DFT results

According to harmonic transition-state theory on RPBE//rev-vdW-DF2, the SiCl3I* ⟶ SiCl3* + I* dissociation on the mixed Ru/Si-terminated (110) facet of RuSi (CsCl type) has a log10 of the backward rate constant in s⁻¹ (300 °C, per site at unit coverages) of -5.1 and a log10 of the reaction probability per collision from the gas (300 °C) of -12.6.

At the DFT (LDA) level, sphalerite-type AlN with Zn and W occupying 25% and 8.33% of the cation sublattice, respectively (stress-free, Al32Zn12W4N48 SQS supercell, one configuration) (remark: not checked against measurements) shows an energy relative to the wurtzite phase of -36.3 meV per formula unit.

According to r2SCAN+rVV10//rev-vdW-DF2, Co(EtCp) adsorbed on Co(0001) (remark: the same calculation in rev-vdW-DF2 missed its lab check) has a formation energy (against Co(s), CH4(g) and H2(g)) of 6.90 eV.

According to transition-state theory on ωB97M-V//r2SCAN+rVV10, the reaction [C2H5O]* + HfI4 → I* + [C2H5O]HfI3 at a full inhibitor layer of ethanol (bound by EtOH + OH* → C2H5O* + H2O; 5.9 per nm²), less one molecule per cell, on a-HfO2 (6.7 OH/nm²) (1.19 nm² supercell, gas pressure 10 Pa) (remark: not checked against measurements; a lower path may exist; from a constrained structure, not a true saddle; in the adsorbed product the ligand only bridges to the surface; one patch of a glass that a learned potential made; the top may be a constrained point on the way into the layer; with estimated vibrations) has a log10 of the net rate per site in s⁻¹, ignoring competing reactions (150 °C) of 0.7, a log10 of the net rate per site in s⁻¹, ignoring competing reactions (250 °C) of 0.1 and a log10 of the net rate per site in s⁻¹, ignoring competing reactions (350 °C) of -0.2.

At the r2SCAN on r2SCAN+rVV10 geometries level, a C atom (bonded to 3 H and C; one of 3 alike) of gaseous triethoxyborane (B(OEt)3) (free molecule) shows a Bader charge of C (ground state) of 0.11 e and a Bader charge of C (with the core hole, counting its charge) of -1.07 e.

At the rev-vdW-DF2 level, flake-C13 adsorbed on Rh(111) (flake-C13: three fused rings of six bare carbon atoms, around one that they share) shows a net Bader charge on the adsorbate of -1.51 e, a work function change on adsorption (one adsorbate per 1.57 nm²) of -0.01 eV and a highest harmonic wavenumber of the adsorbate of 1306 cm-1.

According to HSE06-D3//r2SCAN+rVV10, InMe3 adsorbed on 4H-SiC(0001), with one OH on each top Si atom (not dissociated, surface concentration 1.02E14 cm-2) (remark: not checked against measurements; an idealized termination) has an adsorption energy (negative if bound) of -0.70 eV.

At the HISS level, the (Al(Ga) + V(O)) complex in InGaZnO4 [P2/m] (ordered cation arrangement, at the O site with 1 Ga and 3 In nearest neighbours, mean distance 2.15 Å, net magnetization 1 μB in charge state +1 and 0 μB in charge state 0, metastable structure in charge state 0) (remark: one charge is never the lowest (negative U); the pair isn't bound at some charges; such values missed their lab check) shows a vertical photoionization energy (electron release from charge 0) of 1.69 eV and a vertical emission energy if radiative (hole capture at charge 0) of 2.36 eV.

At the ωB97M-V/SMD//B3LYP-D4 with no outer waters level, [Ru(OH)5(H2O)]− in water (octahedral, S = 1) shows an intrinsic atomic orbital charge on Ru of 1.66 e, a mean intrinsic atomic orbital charge per hydroxide ligand of -0.56 e, an intrinsic atomic orbital charge on the water ligand of 0.15 e, an intrinsic atomic orbital charge on the most positive H of 0.434 e and a spin population on Ru of 1.64.

According to HSE06 (partly with r2SCAN force constants) + T-matrix and Boltzmann transport, Ge(P) in zincblende GaP [F-43m] (charge state -1, free-carrier scattering neglected, defect concentration 1 × 10²⁰ cm⁻³) (remark: the same calculation in r2SCAN missed its lab check on dopants that give free carriers; the defect's scattering is probably a little low) has a lattice thermal conductivity at 200 K of 94.7 W/(m K), a lattice thermal conductivity at 400 K of 49.2 W/(m K) and a lattice thermal conductivity at 600 K of 33.5 W/(m K).

According to transition-state theory on rev-vdW-DF2//r2SCAN+rVV10, the reaction HfCp2Me2 → Hf(C5H5)Me2* + C5H5* (HfCp2Me2 = bis(cyclopentadienyl)dimethylhafnium) on clean (0001) surface of ruthenium (1.01 nm² supercell, gas pressure 10 Pa) (remark: this method missed its lab check on sticking probabilities; a higher saddle may lie on the way; crowded by its periodic images) has a log10 of the net rate per site in s⁻¹, ignoring competing reactions (150 °C) of 4.1, a log10 of the net rate per site in s⁻¹, ignoring competing reactions (250 °C) of 4.1, a log10 of the net rate per site in s⁻¹, ignoring competing reactions (350 °C) of 4.1 and a log10 of the net rate per site in s⁻¹, ignoring competing reactions (450 °C) of 4.0.

According to PBEsol on r2SCAN geometries, slip by 1/3[1-100] on the (0001) plane in GaN [P6_3mc] (glide set, p = 2×10²⁰ cm⁻³) (remark: not checked against measurements) has a unstable stacking fault energy (relaxed only along the normal) of 1790 mJ/m² and a fault energy after the whole slip (relaxed only along the normal) of 42.7 mJ/m².